Calculated properties

CCCCO(a) → CCC(a) + CO(a) on the ruthenium (10-11) surface / optB88-vdW//rev-vdW-DF2 (remark: not checked against measurements) / reaction energy (each species adsorbed separately) -0.76 eV
bare Cu(111), reaction OctPO3H2 → C8H18O3P* + H* (by C-H scission; OctPO3H2 = octylphosphonic acid), 1.48 nm² cell / rev-vdW-DF2//r2SCAN+rVV10 (remark: not checked against measurements) / reaction energy (from the separated reactants to the adsorbed products) -0.34 eV
decomposition of surface-bound MoO₂I to surface-bound MoOI and O on Mo(110) already carrying 6.2 O adatoms per nm², A = 1.12 nm² / optB88-vdW//rev-vdW-DF2 (remark: this method puts whole depositions too far uphill; the layer rearranges into a higher form than its reference, and a lower one may exist) / reaction energy (each species adsorbed separately) -0.65 eV
amorphous HfO₂ with 6.7 OH per 100 Å² of surface, reaction O-H* + Hf(MeCp)2Me(OMe) → O-Hf(MeCp)2Me* + MeOH (Hf(MeCp)2Me(OMe) = methoxo(methyl)bis(methylcyclopentadienyl)hafnium) at a full inhibitor layer of acetic acid (bound by AcOH + OH* → C2H3O2* + H2O; 6.7 per nm²), less one molecule per cell,, supercell area of 1.19 nm² / rev-vdW-DF2//r2SCAN+rVV10 (remark: not checked against measurements; a surface atom is drawn up, over an unknown barrier; one patch of a glass that a learned potential made) / reaction energy (from the separated reactants to the adsorbed products) 0.45 eV
clean W(110) surface, reaction AlMe2(OiPr) → AlC4H10O* + CH3* (AlMe2(OiPr) = isopropoxodimethylaluminium) at a full inhibitor layer of aniline (bound by aniline → C6H6N* + ½ H2; 2.0 per nm²), supercell area of 1.48 nm² / rev-vdW-DF2//r2SCAN+rVV10 (remark: not checked against measurements) / reaction energy (from the separated reactants to the adsorbed products) -1.54 eV
formation of 2 CH* from adsorbed C₂H₂ on the Si-terminated (011) facet of PtSi (axis lengths c > a > b) / rev-vdW-DF2 (remark: not checked against measurements; the surface itself rearranges) / reaction energy (each species adsorbed separately) 1.86 eV
Rh(111) clean surface, reaction F* + H* → HF (ligand's removal by adsorbed hydrogen; following HF → F* + H*), surface supercell of 0.99 nm² / RPBE//r2SCAN+rVV10 (remark: not checked against measurements; its electronic state is in doubt; r2SCAN+rVV10's magnetism here may be an artefact) / reaction energy (to the separated products) -0.13 eV / reaction energy (to the adsorbed products, before desorption) -0.05 eV / desorption energy of the gaseous product -0.08 eV
Al₂O₃ in non-crystalline form, reaction Al-O + HCl → Al-Cl + H-O of one molecule with one Al-O bond, single 1.77 Å bond picked for low TS energy, attacked Al 4-fold coordinated by O, leaving O 3-fold coordinated by Al with its other bonds at 91° and 138° to this one / PBE0-D3(BJ) on r2SCAN+rVV10 geometries (remark: the same calculation in r2SCAN+rVV10 missed its lab check on reaction energies; a learned potential made the glass; other bonds change too; the search is unsure in glasses with a metal; the molecule falls apart with next to no barrier; the attacked bond doesn't fully break) / reaction energy (from the free gas and the empty glass, negative if favourable) -0.30 eV